Simulation summary

Calculations on a surface Pt atom (bonded to 9 Pt, and to N of the adsorbate; 0.2 Å above the adsorbate-free surface's top heavy atom; one of 2 alike) beside the adsorbed product of the step Ti(NMe2)4 → Ti(NMe2)3* + NMe2* on bare Pt(111) slab (coverage 0.94 per nm²) with r2SCAN+rVV10 (remark: the program warned about the relaxation's electronic state; the product may have lower forms) yield a shortest bond length Pt-Pt of 2.73 Å, a longest bond length Pt-Pt of 2.96 Å and a bond length Pt-N (to the adsorbate) of 2.18 Å.